Compound & Symmetry & Case & Theory & Distance from the Mg atom to its nearest neighbour, S (charge -3) [Å] & Displacement of the Mg atom from the lattice site (charge -3) [Å] \\
\hline
3R-MoS2 & R3m & Mg on Mo's site & DD-RSH-CAM & 2.47 & 0.01 \\